bare Cu(111) versus amorphous HfO2 with 6.7 OH per nm², initial uptake of (cyclopentadienyl)trimethoxohafnium after the inhibitor bis(dimethylamino)dimethylsilane (100 Pa; a layer with a one-molecule gap in each cell wherever it stays), precursor at 10 Pa by transition-state theory on r2SCAN+rVV10 (no better than guessing on published processes) (remark: this method missed its lab check on sticking probabilities; first steps on ideal surfaces, not a film's selectivity; one patch of a glass that a learned potential made; the limits are for a further step that takes 1 s or no time; this approach missed its lab check on selectivity; uptake on HfO2 may be too high) -> minimum log10 ratio of the uptake rate on Cu(111) to that on HfO2 at 150 °C -1.7, minimum log10 ratio of the uptake rate on Cu(111) to that on HfO2 at 250 °C -5.2, minimum log10 ratio of the uptake rate on Cu(111) to that on HfO2 at 350 °C -6.6, upper limit of the log10 uptake-rate ratio Cu(111)/HfO2 at 150 °C -0.2, upper limit of the log10 uptake-rate ratio Cu(111)/HfO2 at 250 °C -1.4, upper limit of the log10 uptake-rate ratio Cu(111)/HfO2 at 350 °C -2.4